Calculated properties

NaSc(SeO3)2 [Pnma] was studied in LAK, where its formation enthalpy equals -1.9 eV/atom.